{"compound": "Sc4GeC2S", "space_group": "P-6m2, hexagonal", "method": "r2SCAN meta-GGA", "mean Bader basin volume (Sc) [Å³]": 10.1, "mean Bader basin volume (Ge) [Å³]": 29.4, "mean Bader basin volume (C) [Å³]": 17.9, "mean Bader basin volume (S) [Å³]": 22.9}
{"compound": "VNiTl2F6", "space_group": "Fm-3m, cubic", "method": "r2SCAN+U", "magnetic moment [μB/atom]": 0.50}